1. EtCOOH adsorbed on bare Mo(110), coverage 0.89 per nm², intact: r2SCAN+rVV10 deformation energy of the surface 0.20 eV, deformation energy of the adsorbate 3.74 eV, interaction energy of the deformed adsorbate and surface -5.96 eV, nonlocal dispersion term of the adsorption energy -0.48 eV
2. SiCl4 adsorbed on the bare (110) facet of Cu, not dissociated, surface concentration 0.93E14 cm-2: r2SCAN+rVV10 (remark: at best metastable, as a reacted form is lower in r2SCAN+rVV10) deformation energy of the surface 0.02 eV, deformation energy of the adsorbate 0.01 eV, interaction energy of the deformed adsorbate and surface -0.67 eV, nonlocal dispersion term of the adsorption energy -0.42 eV, zero-point energy change on adsorption 0.01 eV, highest harmonic wavenumber of the adsorbate 616 cm-1